crystal & symmetry & system & method & remark & result \\
\hline
rhombohedral Au2GeSb & R-3m & neutral vacant gold site, 28-atom cell, μi = μi(pure element) & r2SCAN+rVV10 & - & ΔEf 0.52 eV \\
orthorhombic Al5Sb3Te3 & Pmm2 & neutral tellurium antisite on the antimony site (site 2 of 2), 44-atom cell, μi = μi(pure element) & PBEsol+D3(BJ) & doubtful: it includes the strain energy of another functional's geometry & ΔEf 0.48 eV \\
tetragonal Sr-Ca-Zn compound Sr3Ca4Zn & P4/mmm & neutral interstitial carbon, 32-atom simulation cell & GGA-PBEsol & - & electronic DOS in a window of about ±0.4 eV centered on the Fermi energy 1.098 states/eV per atom \\
monoclinic B3PAsSb & Cm & - & MACE-MPA-0 (machine-learned potential) & without LO-TO splitting & highest optical phonon frequency at Γ 499 cm⁻¹ \\